Simulation summary

According to GGA-PBEsol, In2GaAs2Sb (Cm, monoclinic) (-0.8% biaxial strain in the (100) plane) has a volume of 27.9 Å³/atom.
At the PET-OMat-S+D3(BJ) (machine-learned potential) level, ordered Hf0.5Zr0.5Se2 (C2/m, monoclinic) (remark: without LO-TO splitting) shows a top optical phonon of 245 cm-1.
According to EAM (force field), Fe2PtNi9 (Cmmm, orthorhombic) (+1.6% uniaxial strain along [100], other dimensions held) has an energy relative to the unstrained cell of 2.604 meV/atom and a uniaxial stress, positive in tension of 4.545 GPa.
According to GGA-PBEsol, W2MoO9 (Cmmm, orthorhombic) (+3.6% biaxial strain in the (001) plane) (remark: doubtful) has an energy relative to the unstrained cell of 50.70 meV/atom.
According to GGA-PBE, TiAl5 (C2/m) has a density of 3.086 g/cm³, a mean distance to the nearest neighbour of 2.807 Å, a lattice constant a of 14.60 Å, a lattice constant b of 2.903 Å, a lattice constant c of 4.924 Å and a β of the conventional cell of 109.5 °.
According to PET-OMat-S (machine-learned potential), HfNbVIrO8 (Pmmm) has a lowest optical phonon at the zone centre (negative if imaginary) of -103.4 cm⁻¹.
At the GGA-PBEsol level, ordered In0.75Ga0.25P0.5As0.5 (Cm, monoclinic) shows a computed smallest direct gap of 0.178 eV.
According to GGA-PBEsol, Os2Si3 (Pbcn, orthorhombic) (+1.5% biaxial strain in the (001) plane) has a mean electron mass of 0.67 m_e.